Simulation summary

clean W(110), full inhibitor layer of C6H6 (bound by C6H6 → C6H5* + ½ H2), 1.48 nm² cell, 2.7 molecules per nm² | optB88-vdW//r²SCAN+rVV10 (remark: r2SCAN+rVV10 missed its lab check on layers' densities and losses) | mean ΔEr per molecule: -1.30 eV | ΔE for re-adding the most weakly bound molecule to the layer: -0.99 eV
a-SiO2 (4.1 OH/nm²), full inhibitor layer of (tert-butyl)(dimethylamino)dimethylsilane (bound by SiMe2(tBu)(NMe2) + H* → SiC6H15* + C2H7N), 1.45 nm² cell, 2.1 molecules per nm² | r²SCAN+rVV10 (remark: this method missed its lab check on layers' densities and losses; one patch of a glass that a learned potential made; the slab has a lower form) | mean ΔEr per molecule: -0.99 eV | ΔE for re-adding the most weakly bound molecule to the layer: -0.75 eV